Sr4Cd4Pb3Te3 (Cm)
functional: PBE
length of lattice vector a: 17.41 Å
lattice parameter b: 4.511 Å
lattice parameter c: 14.22 Å
calculated density: 6.271 g/cm³
average nearest-neighbour interatomic distance: 3.109 Å
β angle of the conventional unit cell: 121.1 degrees

Fe4Pr2Ge5 (Ibam, no. 72)
functional: PBE
length of lattice vector a: 8.108 Å
lattice parameter b: 17.29 Å
lattice parameter c: 5.497 Å